Computed values

We ran optPBE-vdW on Si_As (site 1 of 6) in As₆Ga₅In₂P in Cm, No. 8 (on 1 of 18 sublattice sites) (remark: doubtful: it includes the strain energy of another functional's geometry) and found that its ΔE_sub is 1.1 eV.